clean (100)-oriented TiN surface, reaction Mo(CO)6 → Mo(CO)5* + CO* at a full inhibitor layer of butyltrihydroxysilane (bound by Si(nBu)(OH)3 → SiC4H11O3* + ½ H2; 5.6 per nm²), surface cell area 1.78 nm², p = 10 Pa
functional: transition-state theory on rev-vdW-DF2//r2SCAN+rVV10
remark: not checked against measurements; a structure isn't fully relaxed; a surface atom is drawn up, over an unknown barrier; from a constrained structure, not a true saddle; its electronic state is in doubt; the final products' energy is unknown; with estimated vibrations
log10 of the site-normalized net reaction rate in s⁻¹ at 150 °C, with competing channels neglected: -119.3
log10 of the site-normalized net reaction rate in s⁻¹ at 250 °C, with competing channels neglected: -96.9
log10 of the site-normalized net reaction rate in s⁻¹ at 350 °C, with competing channels neglected: -81.6

amorphous SiO2 with 4.1 OH/nm², dicarbonyl(methylcyclopentadienyl)(nitrosyl)molybdenum adsorbed on a full inhibitor layer of (dimethylamino)trimethylsilane (bound by SiMe3(NMe2) + H* → SiC3H9* + C2H7N; 2.8 per nm²), less one molecule per cell,, 1.45 nm² of surface per supercell
functional: ωB97M-V//r2SCAN+rVV10
remark: not checked against measurements; one patch of a glass that a learned potential made; the slab has a lower form
adsorption energy of the intact molecule, negative when bound: -0.79 eV

bare ruthenium(0001), reaction HfCl4 → HfCl3* + Cl* at a full inhibitor layer of butylsilane (bound by SiH3(nBu) → SiC4H10* + H2; 6.3 per nm²), surface cell area 1.57 nm², p = 10 Pa
functional: transition-state theory on optB88-vdW//r2SCAN+rVV10
remark: not checked against measurements; from a constrained structure, not a true saddle; the inhibitors move aside, over an unknown barrier; the reference layer relaxed to a lower form; with estimated vibrations
Arrhenius activation energy at 250 °C, relative to the adsorbed state: 5.10 eV
log k (base 10, k in s⁻¹) for the surface reaction from the adsorbed state at 250 °C: -37.2
base-10 logarithm of the reactive sticking coefficient, 250 °C: -50.2

amorphous Al2O3 with 7.2 OH/nm², reaction butanal → butanal* (bound by its C and its O, with one of the surface's OH pulled off it and onto the C in the product's settled form), 1.11 nm² of surface per supercell
functional: ωB97M-V//r2SCAN+rVV10
remark: r2SCAN+rVV10 missed its lab check on barriers; one patch of a glass that a learned potential made; the slab has a lower form
transition-state level, with the zero of energy at the separated reactants: 0.38 eV

amorphous WO3 with 4.1 OH per nm² (a model of tungsten's native oxide), carrying the product of Mo(PhEt)2 → Mo(PhEt)* + PhEt, reaction Mo(PhEt)* + H2 → MoH(PhEt·H)*, surface cell area 1.46 nm², p = 10 Pa
functional: transition-state theory on r2SCAN+rVV10
remark: not checked against measurements; a higher saddle may lie on the way; a lower path may exist; one patch of a glass that a learned potential made; the precursor's own reaction is doubtful; the product can fall back, so it assumes a further step that takes 1 s; with estimated vibrations
log10 of the site-normalized net reaction rate in s⁻¹ at 150 °C, with competing channels neglected: -12.8
log10 of the site-normalized net reaction rate in s⁻¹ at 250 °C, with competing channels neglected: -12.3
log10 of the site-normalized net reaction rate in s⁻¹ at 350 °C, with competing channels neglected: -11.9
log10 of the site-normalized net reaction rate in s⁻¹ at 450 °C, with competing channels neglected: -11.7

amorphous HfO2 with 6.7 OH/nm², H2O adsorbed on a full inhibitor layer of 1-hexyne (bound by BuCCH + OH* → C6H9* + H2O; 5.0 per nm²), 1.19 nm² of surface per supercell
functional: transition-state theory on rev-vdW-DF2//r2SCAN+rVV10
remark: r2SCAN+rVV10 missed its lab check on layers' densities and losses; one patch of a glass that a learned potential made; the reference surface relaxed to a lower form
Arrhenius parameter Ea of molecular desorption at 250 °C: 0.71 eV
log10 of the molecular desorption rate constant in s⁻¹ at 150 °C: 8.2
log10 of the molecular desorption rate constant in s⁻¹ at 250 °C: 9.8
log10 of the molecular desorption rate constant in s⁻¹ at 350 °C: 10.9
log10 of the molecular desorption rate constant in s⁻¹ at 450 °C: 11.7

disordered RuO2 layer on Ru(0001), with 3.8 OH per nm² (a model of ruthenium's native oxide), carrying the product of O-H* + RuO4 → O-RuO3(OH)*, reaction RuO3(OH)* + H2 → (RuO3(OH)·H2)* (with its H-H bond parted), 1.57 nm² of surface per supercell
functional: r2SCAN+rVV10
remark: not checked against measurements; one patch of a glass that a learned potential made; the reference surface relaxed to a lower form; the surface rearranged as it relaxed
reaction barrier from the adsorbed state: 0.99 eV
transition-state level, with the zero of energy at the separated reactants: 0.85 eV
energy of the adsorbed products relative to the separated reactants: -2.09 eV

bare tungsten(110), MoCl5 adsorbed on a full inhibitor layer of pinacolborane (bound by HBpin → BC6H12O2* + ½ H2; 2.7 per nm²), less one molecule per cell,, surface cell area 1.48 nm², p = 10 Pa
functional: transition-state theory on optB88-vdW//r2SCAN+rVV10
remark: not checked against measurements; with estimated vibrations
log10 of the equilibrium fractional coverage of the molecular (non-dissociated) precursor state at 400 °C, ignoring its reactions: 0.0

bare copper(111), reaction AlHMe2 → AlMe2* + H* (AlHMe2 = hydridodimethylaluminium) at a full inhibitor layer of butanethiol (bound by BuSH → C4H9S* + ½ H2; 6.1 per nm²), surface cell area 1.48 nm², p = 10 Pa
functional: transition-state theory on optB88-vdW//r2SCAN+rVV10
remark: not checked against measurements; from a constrained structure, not a true saddle; the top may be a constrained point on the way into the layer; with estimated vibrations
log k (base 10, k in s⁻¹) for the surface reaction from the adsorbed state at 250 °C: -10.9

hydroxylated (0001) face of hexagonal La2O3 at an areal OH density of 10.0 nm⁻², reaction [C4H9S]* + Hf(NMe2)4 → NMe2* + [C4H9S]Hf(NMe2)3 (Hf(NMe2)4 = tetrakis(dimethylamido)hafnium) at a full inhibitor layer of butanethiol (bound by BuSH + OH* → C4H9S* + H2O; 5.8 per nm²), surface cell area 1.20 nm², p = 10 Pa
functional: transition-state theory on HSE06-D3(BJ)//r2SCAN+rVV10
remark: not checked against measurements; from a constrained structure, not a true saddle; the final products' energy is unknown; the slab has a lower form; the surface has many forms, and lower ones may exist; with estimated vibrations
log10 of the site-normalized net reaction rate in s⁻¹ at 150 °C, with competing channels neglected: -114.4
log10 of the site-normalized net reaction rate in s⁻¹ at 250 °C, with competing channels neglected: -94.1
log10 of the site-normalized net reaction rate in s⁻¹ at 350 °C, with competing channels neglected: -80.3

amorphous MoO3 with 4.1 OH/nm² (model of the native oxide on Mo), reaction Ru(tmm)(CO)3 → Ru(tmm)(CO)2* + CO (Ru(tmm)(CO)3 = tricarbonyl(trimethylenemethane)ruthenium) at a full inhibitor layer of ethanol (bound by EtOH + OH* → C2H5O* + H2O; 3.4 per nm²), 1.46 nm² of surface per supercell
functional: HSE06-D3(BJ)//r2SCAN+rVV10
remark: not checked against measurements; a structure isn't fully relaxed; one patch of a glass that a learned potential made
energy of the adsorbed products relative to the separated reactants: 0.62 eV
E(separated products) − E(separated reactants): 0.77 eV

bare (001) face of TiSi2 in the C54 structure (Strukturbericht notation), reaction Hf(NMe2)4 → Hf(NMe2)3* + NMe2* (Hf(NMe2)4 = tetrakis(dimethylamido)hafnium) at a full inhibitor layer of (dimethylamino)trimethylsilane (bound by SiMe3(NMe2) → SiC3H9* + C2H6N*; 1.3 per nm²), less one molecule per cell,, surface cell area 1.57 nm², p = 10 Pa
functional: transition-state theory on optB88-vdW//r2SCAN+rVV10
remark: not checked against measurements; the slab has a lower form; with estimated vibrations
Arrhenius activation energy at 250 °C, relative to the adsorbed state: 0.66 eV
log k (base 10, k in s⁻¹) for the surface reaction from the adsorbed state at 250 °C: 6.7